Q: What does RPBE//r²SCAN+rVV10 give for the etch step (*Si)3Si(CH3) + HF(g) → (*Si)3SiF + CH4(g) (HF replacing CH3) on CH3-Si(111) (every atop Si site bearing one CH3) (1.15 nm² cell) (remark: not checked against measurements)?
A: The adsorption energy E_ads before reaction (negative = exothermic) is -0.02 eV, the ΔE (separated reactants → separated products) is -1.65 eV, the reaction energy ΔEr (free reactants to adsorbed products, desorption excluded) is -1.58 eV and the E_des of the gaseous product is -0.07 eV.

Task: estimate the r²SCAN+rVV10 result for the reaction O-Hf(C5H5)(NMe2)2* + H2S → O-Hf(C5H5)(NMe2)(SH)* + HNMe2 (co-reactant's ligand exchange; following O-H* + HfCp(NMe2)3 → O-Hf(C5H5)(NMe2)2* + HNMe2; the grafted Hf is bonded to one O of the surface) on α-cristobalite SiO2(101) terminated by 4.9 non-geminal single silanol groups per nm² (1.63 nm² cell) (remark: not checked against measurements).
Answer: E_ads before reaction (negative = bound) -0.45 eV, ΔE_rxn from the separated reactants to the separated products -0.20 eV, reaction energy from separated reactants to separated products, best site found -0.40 eV, E(adsorbed products) − E(separated reactants), before desorption -0.69 eV and energy required to desorb the gaseous product 0.49 eV